Calculated properties

- anatase HfO$_{2}$: DFT (r2SCAN) energy relative to the Pca21 structure 13.02 meV/atom